Simulation summary

AgP3Se6 (space group C2), (001) surface by r2SCAN+D4 => ionization potential (IP) 5.51 eV
I3 Li1 Pb1 (space group P2₁/m, #11), (0 0 1) surface plane by DFT (r2SCAN) => ionization potential (IP) 6.79 eV
MgGaAlS4 (space group I-4), (100) surface by DFT (r2SCAN) => ionization potential (IP) 6.59 eV
Mg2NiO3 (space group C2/m), (131) surface by r2SCAN+U+rVV10 => ionization potential (IP) 4.95 eV
chalcopyrite GaSb₀.₅As₀.₅, (1 1 0) surface plane by r2SCAN+rVV10 => ionization potential (IP) 4.93 eV
Mn1 O3 Te1 (space group Pnma, #62), (0 0 1) surface plane by r2SCAN+U => ionization potential (IP) 5.50 eV
Ba1 Te4 Y2 (space group Pnma, #62), (1 0 0) surface plane by r2SCAN+rVV10 => ionization potential (IP) 4.55 eV
Sr3SnH2 (space group Cmcm), (221) surface by DFT (r2SCAN) => ionization potential (IP) 2.83 eV
Ga4 O8 Sn1 (space group C2/m, #12), (2 0 1̄) surface plane by DFT (r2SCAN) => ionization potential (IP) 8.06 eV
O5 Sc2 Sr2 (space group C2/m, #12), (1 0 0) surface plane by DFT (r2SCAN) => ionization potential (IP) 4.58 eV
ordered Ga₀.₇₅Al₀.₂₅Sb (space group I4̄2m, #121), (1 0 2) surface plane by DFT (r2SCAN) => ionization potential (IP) 4.81 eV
Gd2 O9 W2 (space group P2₁/c, #14), (1 0 1) surface plane by r2SCAN+U => ionization potential (IP) 7.57 eV
rock-salt RbI, (1 0 0) surface plane by DFT (r2SCAN) => ionization potential (IP) 5.86 eV; vs experiment: RbI (Fm-3m): ionisation energy = 7.3 eV (photoemission threshold)
Ba2MgAsP (space group C2/m), (001) surface by DFT (r2SCAN) => ionization potential (IP) 2.81 eV
Ba1 Mg2 O8 V2 (space group P3̄, #147), (101̄1) surface plane by r2SCAN+U => ionization potential (IP) 6.90 eV
N6 Sr5 Ti2 (space group C2/c, #15), (1 1 1̄) surface plane by DFT (r2SCAN) => ionization potential (IP) 2.36 eV
Sc2O2(SO3) (space group P21/c), (100) surface by DFT (r2SCAN) => ionization potential (IP) 7.15 eV
Cd1 Cs1 Se3 Sm1 (space group Cmcm, #63), (0 1 0) surface plane by r2SCAN+rVV10 (remark: 4f levels left out) => ionization potential (IP) 3.28 eV
Bi1 Ga1 O6 Te1 (space group P312, #149), (0001) surface plane by r2SCAN+rVV10 => ionization potential (IP) 5.53 eV
Cs1 Hg1 Pr1 Se3 (space group Cmcm, #63), (0 1 0) surface plane by r2SCAN+rVV10 (remark: 4f levels left out) => ionization potential (IP) 3.32 eV
YAlN2 (space group Pna21), (100) surface by DFT (r2SCAN) => ionization potential (IP) 3.22 eV
Se4 Sn2 Zr1 (space group Pbam, #55), (1 1 0) surface plane by r2SCAN+rVV10 => ionization potential (IP) 4.78 eV
Er2CI2 (space group P-3m1), (0001) surface by DFT (r2SCAN) (remark: 4f levels left out) => ionization potential (IP) 5.28 eV
Y4Se7 (space group P-4b2), (001) surface by r2SCAN+rVV10 => ionization potential (IP) 5.34 eV
Se1 Si2 (space group Cmcm, #63), (0 1 0) surface plane by r2SCAN+rVV10 => ionization potential (IP) 4.81 eV
GaNbO4 (space group Cmmm), (010) surface by DFT (r2SCAN) => ionization potential (IP) 7.55 eV
ordered In₀.₅Ga₀.₅N (space group Pmc2₁, #26), (1 1 0) surface plane by DFT (r2SCAN) => ionization potential (IP) 5.38 eV
Cu1 S3 Ta1 (space group Pnma, #62), (0 0 1) surface plane by r2SCAN+rVV10 => ionization potential (IP) 5.73 eV
Cu1 Ga1 S4 Zn2 (space group Cm, #8), (0 1 0) surface plane by DFT (r2SCAN) => ionization potential (IP) 5.29 eV
La1 O9 Ta3 (space group P2₁/m, #11), (1 0 1̄) surface plane by DFT (r2SCAN) => ionization potential (IP) 6.99 eV
Ge1 O6 Pb1 Te1 (space group P312, #149), (0001) surface plane by r2SCAN+rVV10 => ionization potential (IP) 5.74 eV
Ag1 In1 S5 Zn3 (space group C222₁, #20), (0 1 1) surface plane by r2SCAN+rVV10 => ionization potential (IP) 5.91 eV